{"formula": "BAlN2", "sg": "P-4m2", "xc": "rSCAN", "enthalpy of formation [eV atom⁻¹]": -1.2}
{"formula": "Au-Cu-Sn compound Au2CuSn", "sg": "P21/m", "xc": "r2SCAN+D3(BJ)", "remark": "doubtful: it includes the strain energy of another functional's geometry", "enthalpy of formation [eV atom⁻¹]": 0.0}
{"formula": "GaAl3P2As2", "sg": "P3m1", "xc": "r2SCAN+D3(BJ)", "enthalpy of formation [eV atom⁻¹]": -0.6}
{"formula": "PrPd2Sb2 (praseodymium palladium antimonide)", "sg": "I4/mmm", "xc": "MACE-MPA-0 (machine-learned potential)", "enthalpy of formation [eV atom⁻¹]": -0.8}